First-principles data

MS-PBEl run on hexagonal Nb2RhV3 [P6_3/mmc], Mo at the vanadium position (Mo_V), 16.7% Mo-doped finished: density of states within about 0.4 eV of the Fermi energy = 1.028 states/eV per atom
r2SCAN run on rhombohedral In5Sn [R32] (remark: doubtful: it relaxed to a cell whose proportions differ from the given one's by over 8%) finished: density of states within about 0.2 eV of the Fermi energy = 0.463 states/eV per atom
r2SCAN run on tetragonal AuPd2Pt9 [P4/mmm], neutral antisite Pd on the Pt sublattice (Pd_Pt) (site 1 of 4), simulation box of 24 atoms finished: density of states within about 0.4 eV of the Fermi energy = 1.400 states/eV per atom
r2SCAN run on trigonal Ba3In4Sr2 [P-3m1], Na at the Sr position (Na_Sr), 1/8 substitution finished: density of states within about 0.4 eV of the Fermi energy = 0.725 states/eV per atom
r²SCAN+SOC run on monoclinic SeTi2 [C2/m] finished: density of states within about 0.4 eV of the Fermi energy = 0.860 states/eV per atom
PBEsol run on BaMgAu2Zn [I-4m2] finished: bulk modulus = 59 GPa
HISS run on monoclinic Sb2Se4V [C2/m], neutral Sb vacancy defect (Va_Sb) (site 1 of 2), simulation box of 28 atoms (remark: doubtful) finished: computed largest gap near EF = 0.672 eV
HSE06 run on trigonal B6Nb2Sc [P-31m], neutral B vacancy defect (Vac_B), simulation box of 54 atoms finished: density of states within about 0.4 eV of the Fermi energy = 0.164 states/eV per atom
r2SCAN run on monoclinic LaMoN3 [P2_1/m] finished: CBM effective mass = 1.03 m_0
r²SCAN+D3(BJ)-ATM+SOC run on cubic AlCuGe [F-43m] finished: E_form = -0.1 eV atom⁻¹
PBEsol run on cubic Ag4CaMg [F-43m], Cd at the Mg position (Cd_Mg), 1/4 substitution finished: density of states within about 0.4 eV of the Fermi energy = 0.477 states/eV per atom
PBEsol run on In2Al2N3P [Pm], neutral In-on-Al antisite (site 2 of 4), 32-atom cell finished: density of states within about 0.4 eV of the Fermi energy = 0.055 states/eV per atom
PET-OMAD-S (machine-learned potential) run on Hf2Zr3N5 [I4/mmm], neutral N vacancy (next to 1 Hf and 5 Zr), 50-atom cell, from the pure elements finished: defect formation enthalpy ΔHf = 3.1 eV
PBEsol run on MnAu2Sn6 [Immm], (001) surface, 14.3 Å film finished: net magnetization = 0.2 μ_B/atom
optPBE-vdW run on hexagonal I3Np(0001) surface [P6_3/m], 9.1 Å thick film (remark: not the ground state) finished: maximum atom-resolved spin moment = 4.019 Bohr magnetons
HSE06 run on In5S7 [C2/m], neutral In vacancy (site 3 of 3), 36-atom cell finished: density of states within about 0.4 eV of the Fermi energy = 0.002 states/eV per atom
r2SCAN run on TaFeCo4 [F-43m], Nb substituting for Ta, 1 in 4 finished: density of states within about 0.4 eV of the Fermi energy = 1.033 states/eV per atom, spin polarization P close to the Fermi level = -56.43 %, net spin magnetic moment per cell = 34.53 Bohr magnetons, maximum atom-resolved spin moment = 2.996 Bohr magnetons
PBEsol run on hexagonal Ag3As2Ca3Sb(10-10) surface [P-62m], 6.2 Å thick film finished: γ_surf = 1.0 J m⁻²
r2SCAN run on trigonal As2CoZr6 [P31m] finished: density of states within about 0.4 eV of the Fermi energy = 0.802 states/eV per atom
PBEsol run on ZrPtZn2 [F-43m], (110) surface, 4.5 Å film finished: γ_surf = 1.6 J m⁻²
PBEsol+DMFT run on NiNbO4 [C2/m], (001) surface, 12.2 Å film finished: computed band gap = 0.0 eV
r2SCAN run on monoclinic C4Si3Ti(010) surface [Cm], 6.3 Å thick film finished: E_vac − E_VBM = 5.1 eV
HISS run on orthorhombic B2Cr2Ni [Immm] finished: computed band gap = 0.0 eV
PBE0 run on rhombohedral Cd5MgTe7Zn [R3m], S at the Te position (S_Te) (site 5 of 7), 1/21 substitution finished: computed largest gap near EF = 2.244 eV, computed ε(lowest unoccupied) − ε(highest occupied) = 2.244 eV
r2SCAN run on tetragonal Br5Cs2NbS [I4mm] finished: computed largest gap near EF = 1.616 eV, computed ε(lowest unoccupied) − ε(highest occupied) = 1.616 eV
PBEsol run on orthorhombic BaPb4Se5(010) surface [Immm], 12.4 Å thick film finished: γ_surf = 0.2 J m⁻²
HSEsol run on monoclinic Al2In2N3Sb [Pm], neutral In vacancy defect (Vac_In) (site 2 of 4), simulation box of 32 atoms (remark: doubtful) finished: density of states within about 0.4 eV of the Fermi energy = 0.103 states/eV per atom
PBEsol+D3 run on KAuCl2 [P63/mmc], Te substituting for Cl, 1 in 16 finished: net spin magnetic moment per cell = 1 Bohr magnetons, maximum atom-resolved spin moment = 0.863 Bohr magnetons
HSE06 run on bowieite (Rh2S3), P at the S position (P_S) (site 1 of 2), 1/24 substitution (remark: doubtful: it includes the strain energy of another functional's geometry) finished: substitutional energy = 0.8 eV
r²SCAN+D3(BJ)-ATM+SOC run on tetragonal GaInLaY [P4mm], neutral Y vacancy defect (Vac_Y), simulation box of 32 atoms finished: density of states within about 0.4 eV of the Fermi energy = 0.603 states/eV per atom
MS0 run on tetragonal AlPt2SbTi2 [I-42d] finished: E_form = -1.0 eV atom⁻¹
rev-vdW-DF2 run on cubic Cu4MgPt [F-43m], Ag at the Mg position (Ag_Mg), 1/4 substitution (remark: doubtful: it includes the strain energy of another functional's geometry) finished: substitutional energy = 1.2 eV